Simulation summary

## GaHf (Cmcm), (010) surface
r²SCAN results
work function: 3.26 eV

## Na8Li2H(CH3)(CN2)4 (P-1)
r²SCAN+rVV10 results
density: 1.96 g/cm³
energy above competing phases: 51 meV/atom
cohesive energy: 4.15 eV/atom

## W₁₀Ge₁₀Si₉ (I4/mmm), (001) surface
r²SCAN results
surface energy: 1.12 J/m²

## Zn₇CdRh₈Sb₈ (R3̄m)
r²SCAN+rVV10 results
volume: 18.4 Å³ per atom